First-principles data

| formula | symmetry | method | result |
|---|---|---|---|
| NdNi4In | F-43m | DFT (r2SCAN) | density 9.25 g/cc; E_hull (compound itself excluded from the hull) 18 meV per atom; electronic DOS g(E_F) 0.60 per eV per atom |
| MgY₂Te₄ | R3̄m, #166 | r²SCAN+rVV10 | mean atomic volume 32 Å^3/atom |